First-principles data

formula  theory  remark  thermodynamic threshold (T = 0 K) [eV]
the gas-phase dissociative ionization e⁻ + GaH(PH3) → Ga(PH3) + H⁺ + 2 e⁻  CCSD(T)//ωB97X-D3(BJ)  not checked against measurements  16.43